With r²SCAN+rVV10, we obtain for a single Nb adatom on the Rh(100) surface (remark: this method missed its lab check on metal adatoms; the program warned about an electronic state; one such structure, met by chance) an adsorption energy from the free atom, once it has entered or rearranged the surface of -7.600 eV.